Calculated properties

We ran r2SCAN meta-GGA on Al2TeO6 (Pnma) and found that its volumetric mass density is 5.25 g/cm3, its formation energy with respect to competing phases is 44 meV per atom and its E_coh per atom is 5.28 eV/atom.

When MoTi (Pm-3m, No. 221) is calculated with r2SCAN meta-GGA, the volumetric mass density is 7.62 g/cm3, the formation energy with respect to competing phases is 115 meV per atom, the E_coh per atom is 5.16 eV/atom and the density of states at the Fermi energy is 1.81 per eV per atom.

When HgTa4Te2 (I4/mmm, No. 139) is calculated with r2SCAN meta-GGA, the volumetric mass density is 12.15 g/cm3, the formation energy with respect to competing phases is 22 meV per atom, the E_coh per atom is 5.47 eV/atom and the density of states at the Fermi energy is 0.63 per eV per atom.

When Mn2GeSi4O12 (P-1, No. 2) is calculated with r2SCAN+U+rVV10, the volumetric mass density is 3.54 g/cm3.

When Ni4MnPr (F-43m, No. 216) is calculated with r2SCAN meta-GGA, the volumetric mass density is 8.32 g/cm3, the formation energy with respect to competing phases is 53 meV per atom and the density of states at the Fermi energy is 0.81 per eV per atom.

When SiOS (Pnma) is calculated with rev-vdW-DF2, the volumetric mass density is 2.33 g/cm3 and the formation energy with respect to competing phases is 40 meV per atom.

When PoTe2 (P-3m1, No. 164) is calculated with r2SCAN+D4, the volumetric mass density is 7.17 g/cm3 and the formation energy with respect to competing phases is -11 meV per atom.

We ran r2SCAN meta-GGA on zircon-type VLuO4 and found that its volumetric mass density is 6.26 g/cm3, its formation energy with respect to competing phases is -207 meV per atom and its E_coh per atom is 6.61 eV/atom. When it is measured, the density is 6.23 g/cm³ (zircon type).

We ran r2SCAN meta-GGA on Li2Y14SnSi15 (Pmm2) (no spin) and found that its volumetric mass density is 4.31 g/cm3, its E_coh per atom is 5.00 eV/atom and its density of states at the Fermi energy is 0.456 per eV per atom.

We ran r2SCAN+rVV10 on Hf5Sc2S13 (R3, No. 146) and found that its volumetric mass density is 5.20 g/cm3, its formation energy with respect to competing phases is 20 meV per atom and its E_coh per atom is 5.98 eV/atom.

When VSc2O5 (Cmc21, No. 36) is calculated with r2SCAN+rVV10, the volumetric mass density is 3.75 g/cm3, the formation energy with respect to competing phases is 66 meV per atom and the E_coh per atom is 6.84 eV/atom.

We ran r2SCAN meta-GGA on RuHfBi12Y2O24 (R-3, No. 148) and found that its volumetric mass density is 8.22 g/cm3, its formation energy with respect to competing phases is 77 meV per atom and its E_coh per atom is 4.62 eV/atom.

We ran HSE06 hybrid DFT on V4FeBi3La5Li3O24 (P1, No. 1) and found that its volumetric mass density is 6.81 g/cm3 and its formation energy with respect to competing phases is 122 meV per atom.

We ran r2SCAN+rVV10 on La5BaTe8 (I-4, No. 82) and found that its volumetric mass density is 6.62 g/cm3, its formation energy with respect to competing phases is 5 meV per atom, its E_coh per atom is 5.01 eV/atom and its density of states at the Fermi energy is 0.63 per eV per atom.

We ran r2SCAN meta-GGA on Ba2Mo2O5HF7 (P1, No. 1) and found that its volumetric mass density is 4.50 g/cm3, its formation energy with respect to competing phases is 14 meV per atom and its E_coh per atom is 5.14 eV/atom.

When Sn2Rh2Na (P4/mbm, No. 127) is calculated with r2SCAN meta-GGA, the volumetric mass density is 8.48 g/cm3, the formation energy with respect to competing phases is 3 meV per atom, the E_coh per atom is 4.14 eV/atom and the density of states at the Fermi energy is 0.28 per eV per atom.